Si(001)–Al2O3 interface, O atom (bonded to 3 Al at 1.77 to 1.94 Å; 5.1 Å from the defect's centre; 2.7 Å into the amorphous Al2O3 from the interface) at an O vacancy (charge 0; 4.3 Å into the amorphous Al2O3 from the interface) in a stack | PBEsol ΔSCF on HSE06 geometries (remark: atoms' shifts narrowly missed their lab check; one small model of the interface) | O 1s chemical shift from the average binding energy in the bulk-like region of the amorphous Al2O3 in the absence of the defect: -0.38 eV | initial-state O 1s CLS vs. the mean line of the defect-free a-Al2O3 interior: -0.21 eV | final-state relaxation component of the oxygen 1s photoemission shift from the average line inside the amorphous Al2O3 before the defect is introduced: -0.17 eV